compound & case & theory & theoretical Eg (direct) [eV] & lab value \\
\hline
corundum-type In2S3 & +1.5% [0001]/[1-100] shear strain & DD-r2SCANH & 2.013 & unstrained In2S3 (β, I41/amd): smallest direct gap = 2.03 eV (300 K, optical) \\